Calculated properties

(0001)-oriented wurtzite AlN between short-circuited (110)-oriented IrAl electrodes, 8 cation planes thick, CsCl-type IrAl strained to fit the film, abrupt single-domain model, at the interface that the polarization points toward
functional: r2SCAN+rVV10
remark: not checked against measurements; the electrode is strained by up to 5.8%
areal density of contacts from the film's Al to the electrode's Ir: 12.0 per nm²
shortest length of contacts from the film's Al to the electrode's Ir: 2.52 Å
mean length of contacts from the film's Al to the electrode's Ir: 2.79 Å
areal density of contacts from the film's Al to the electrode's Al: 4.8 per nm²
shortest length of contacts from the film's Al to the electrode's Al: 2.74 Å
mean length of contacts from the film's Al to the electrode's Al: 2.80 Å